DFT results

crystal, symmetry, functional, remark, mixing enthalpy with respect to I4mm CsRbGeBr₄ and I4mm CsRbGeCl₄ [meV atom⁻¹]
CsRbGeBr₃Cl, I4mm, DFT-r2SCAN, doubtful: the cell and its end members may not have kept one structure, 14.65